According to ωB97M-V/SMD//B3LYP-D4, the cleavage of the Si–Ge bond by aqueous OH⁻ in the SiH$_2$(OH)-GeH$_3$ cluster model of SiGe (microsolvated by 3 extra waters, 1 mol/L etchant, associative route) (remark: this method missed its lab check; the change with temperature is unreliable; ωB97M-V's barriers for Ge and SiGe are far above those from measured etch rates) has a ΔG‡(80 °C, largest rise from reactants or any earlier minimum) of 61.9 kJ mol⁻¹ and a lg(k/s⁻¹) per bond from Eyring theory at 80 °C and c(etchant) = 1 mol/L of 3.7. According to ωB97M-V/SMD//B3LYP-D4, Ge(GeH$_3$)$_2$F-H oxidation at the Ge-H bond (Ge cluster model, oxidant: HO$_2$⁻, solvent: water) (multistep oxidation in 1 M etchant with 3 extra explicit solvent waters) (remark: this method missed its lab check; the change with temperature is unreliable; probably too high, as this functional overestimates saddles with a long O-O bond; ωB97M-V's barriers for Ge and SiGe are far above those from measured etch rates) has a ΔG‡(80 °C, largest rise from reactants or any earlier minimum) of 121.6 kJ mol⁻¹ and a lg(k/s⁻¹) per bond from Eyring theory at 80 °C and c(etchant) = 1 mol/L of -5.1.